Calculated properties

crystal  system  theory  remark  result
(-111)-oriented monoclinic HfO2 after surface hydroxylation (2.3 × 10¹⁴ terminal and 2.3 × 10¹⁴ bridging OH groups/cm²)  O atom (bonded to C, and to Hf of the surface; one of 2 alike) of intact adsorbed tricarbonyl(2,3-dimethylbutadiene)ruthenium, θ = 0.76 nm⁻²  HSE06 ΔSCF on r²SCAN+rVV10 geometries  its lab check passed, but had no case like this  core-level O 1s binding energy (from the vacuum level of the adsorbate-free surface, calibrated to one measured line) 539.23 eV; core-level O 1s binding-energy shift (relative to the substrate's own line) 4.04 eV
amorphous In-Ga-Zn oxide (In:Ga:Zn = 2:1:2)  O atom (bonded to 1 In and 3 Zn; 3.69 Å from the defect) at interstitial H (charge -1; as a hydroxyl; nearest metals Zn at 2.3 Å, Zn at 2.4 Å, In at 2.5 Å, In at 2.7 Å and In at 3.3 Å)  LAK on r²SCAN geometries  such values missed their lab check; a learned potential made the glass; metals trap two of the electrons, and in HSE06 such forms are almost never as stable as charge +1; includes a lasting rearrangement of the glass  quadrupole coupling C_Q of ¹⁷O -1.80 MHz
boron-doped tetragonal Hf0.5Zr0.5O2 (space group P42/nmc) with B on 6.25% of its cation sites and compensating vacancies on 1.56% of its O sites  fully relaxed, single Hf15Zr15B2O63 SQS  DFT (r2SCAN)  the same calculation in r2SCAN+rVV10 missed its lab check; the tetragonal cell is distorted, and is tetragonal only on average  mean static permittivity (at fixed strain) 28.3; lowest principal static permittivity (at fixed strain) 24.1; middle principal static permittivity (at fixed strain) 28.4; highest principal static permittivity (at fixed strain) 32.4
initially bare, fully dehydroxylated (siloxane-bridged) α-quartz SiO2(0001) after loss of 1.4 O/nm² and uptake of 2 F per O lost  removal of one surface atom as SiF4(g), A = 1.44 nm² per surface cell  HSE06//r²SCAN+rVV10  not checked against measurements; an upper bound  removal energy (at the easiest site found, with any ligands taken from the surface) 5.07 eV
tetragonal Hf0.5Zr0.5O2:In,Ta (P42/nmc, 6.25% In and 6.25% Ta relative to all cations)  fully relaxed, single Hf14Zr14In2Ta2O64 SQS  r²SCAN+rVV10  this method missed its lab check  energy relative to the polar Pca21 phase 52.9 meV per formula unit
PCl3 on clean monoclinic ZrO2(-111)  associative (non-dissociative) adsorption at 0.75 nm⁻²  RPBE-D3//r²SCAN+rVV10  not checked against measurements; at best metastable, as a reacted form is lower in r2SCAN+rVV10  adsorption energy (negative if bound) -0.59 eV
surface reaction AlH(acac)(ads) → AlH(ads) + acac(ads) on Al/Ni-terminated NiAl(110)  acac: acetylacetonate  rev-vdW-DF2  this method missed its lab check  activation barrier from the adsorbed reactant 1.42 eV
glassy InGaZnO4  O atom (bonded to 1 In, 2 Ga and 1 Zn; 2.89 Å from the defect) at an O vacancy (charge 0; the missing O was bonded to 2 In, 1 Ga and 1 Zn; nearest metals In at 1.8 Å, Zn at 1.9 Å, Ga at 2.2 Å, In at 2.7 Å and Zn at 3.2 Å)  HSE06 on r²SCAN geometries  such values missed their lab check; a learned potential made the glass  quadrupole coupling C_Q of ¹⁷O -2.87 MHz
the gas-phase ion-pair formation e⁻ + SiF2(NHMe) → SiF(NHMe)⁺ + F⁻ + e⁻  -  B2GP-PLYP-D3(BJ)//ωB97X-D3(BJ)  not checked against measurements  thermochemical threshold energy at 0 K 10.09 eV
dissociation of adsorbed SiCl3F into SiCl3* and F* on Si-terminated TaSi2(10-12)  -  rev-vdW-DF2  the saddle is mainly another motion than the bond's breaking  F-Si distance in the transition state (breaking bond) 1.74 Å; magnitude of the transition state's imaginary frequency (rigid slab) 30 cm-1; net Bader charge on the adsorbate in the transition state -0.45 e; zero-point correction to the forward barrier -0.03 eV
Cl solute at the (10-11)[1-210] STGB in hcp Ru  replacing Ru, 2.53 solute atoms per nm²  LAK + Landauer transport  the same calculation in r2SCAN missed its lab check on pure metals' clean boundaries; may not be converged  specific resistance added to the clean boundary's 0.281 fΩ m²; specific resistance 0.569 fΩ m²; mean electron reflection probability 48.1 %; Landauer conductance per area 0.8455 ×10¹⁵ S/m²
Si0.5Ge0.5(100) slab with one Si-bound OH and one Ge-bound H per dimer, alternating between the two sides of the row  C atom (in C5H8O2; bonded to O and 2 C, and to Ge of the surface) of reacted acetylacetone (enol) (inserted into a surface Ge-Si bond), θ = 0.82 nm⁻²  HSE06 ΔSCF on r²SCAN+rVV10 geometries  one random arrangement of the alloy; other products may be lower  core-level C 1s binding energy (from the vacuum level of the adsorbate-free surface, calibrated to one measured line) 290.56 eV